We ran DFT-r2SCAN on the (10-10) surface of NbMo2 in P-3m1 (7.7 Å film) and found that its average distance from each atom to its closest neighbor is 2.579 Å, its film thickness measured between the outermost atomic centers is 6.093 Å and its shortest nearest-neighbor distance is 2.535 Å.

We ran DFT-PBEsol on Mo replacing Ta in tantalum(V) oxide in Cmmm, no. 65 (1/8 substitution) and found that its calculated widest band gap in the vicinity of the Fermi level is 1.483 eV and its calculated E_LUMO − E_HOMO is 0.378 eV. In experiments on undoped Ta2O5 (phase not stated), the band gap is 3.9 eV.

We ran DFT-PBE on Ni2CoSi6 in Immm, no. 71 and found that its a-axis lattice constant is 3.817 Å, its cell length b is 5.401 Å, its lattice parameter c is 11.43 Å, its crystallographic density D_x is 4.861 g/cc, its average distance from each atom to its closest neighbor is 2.324 Å and its shortest nearest-neighbor distance is 2.316 Å.

When a sheet of InGaSe2 in Cm (1 layer) is calculated with PBE+D3(BJ), the heat of formation is -0.4 eV atom⁻¹.

We ran DFT-PBEsol on a neutral F vacancy defect (site 3 of 4) in a sheet of Sn2PbBaF8 (24-atom supercell) and found that its net magnetic moment of the simulation cell (spin only) is 1 μ_B and its maximum atom-resolved spin moment is 0.392 μ_B.

We ran DFT-PBEsol on the (010) surface of NiRuGe2 in Pmn21, no. 31 (film 11.2 angstroms in thickness) and found that its calculated E_gap is 0.0 eV.

We ran r²SCANh on N replacing O (3-fold site) in manganese sulphate in Cmcm, no. 63 (12.5% N doping) and found that its calculated widest band gap in the vicinity of the Fermi level is 1.605 eV, its calculated E_LUMO − E_HOMO is 0.000 eV, its net magnetic moment of the simulation cell (spin only) is 9 μ_B and its maximum atom-resolved spin moment is 4.271 μ_B.

We ran DFT-PBEsol on CdMg3O4 in Pm-3m, no. 221 and found that its modulus of rigidity (Hill average) is 90.04 GPa, its Hill-averaged Young's modulus is 226.2 GPa, its enthalpy of mixing ΔH_mix from the Fm-3m end members MgO and CdO is 125.9 meV atom⁻¹, its Poisson's ratio (Hill) is 0.256, its v_L (polycrystal) is 7.506 km/s and its aggregate shear-wave velocity V_S is 4.298 km/s.

We ran DFT-PBE on a neutral B vacancy defect (site 1 of 2) in FeCrB4 in P-6m2, no. 187 (24-atom supercell) (remark: doubtful) and found that its net magnetic moment of the simulation cell (spin only) is 2.373 μ_B.

We ran SevenNet-l3i5 (machine-learned potential) on the (001) surface of rock-salt hafnium(III) nitride (film 6.7 angstroms in thickness) and found that its γ_surf is 1.4 J/m².

We ran DFT (LDA) on a (11-20) film of NbN (about 9 Å thick) and found that its E_vac − E_F is 4.3 eV.

When Ta replacing Hf in PtHfS2Se2 in Imm2, no. 44 (1/4 substitution) is calculated with PET-OMAD-S (machine-learned potential), the ΔE_sub is 1.2 eV.

We ran DFT-PBE on the (110) surface of RuRhAgAl in F-43m (8.7 Å film) and found that its E_vac − E_F is 4.7 eV.

When a neutral As vacancy (site 3 of 6) in GaAl2As3 in Cm (36-atom cell, from the pure elements) is calculated with DFT-r2SCAN, the ΔE_f is 4.2 eV.

We ran revPBE on a neutral In-on-Al antisite (next to 4 As) in Al2In4As5Sb in Cm, no. 8 (vs. pure elements, 36 atoms/cell) (remark: doubtful: it includes the strain energy of another functional's geometry) and found that its ΔE_f is 0.7 eV.

When the (010) surface of alpha-lead difluoride in Pnma, no. 62 (film 9.6 angstroms in thickness) is calculated with RPBE, the calculated E_gap is 4.2 eV. In the lab, bulk PbF2 (phase not stated) shows a band gap of 5.8 eV (300 K).